First-principles data

Q: What does r²SCAN give for tetragonal CaCuSn in P4/nmm, #129?
A: The cell length a is 4.482 Å, the lattice constant c is 6.935 Å, the D_calc is 5.301 g/cc and the average distance from each atom to its closest neighbor is 2.810 Å.

Q: What does r²SCAN give for LiOsCl6 in P-1?
A: The net magnetization is 0.0 μ_B/atom.